* TS of the ligand exchange GaF3(g) + SiH(CH3)3(g) → GaHF2(g) + SiF(CH3)3(g), reaction path with spin multiplicity 1: ωB97X-D3(BJ) breaking Ga–F bond length 1.88 Å, Mayer bond order of the breaking Ga–F bond 0.57, breaking Si–H bond length 1.86 Å, Mayer bond order of the breaking Si–H bond 0.38, r(Ga–H) for the bond being formed 1.63 Å, Mayer bond index for the forming Ga-H bond 0.56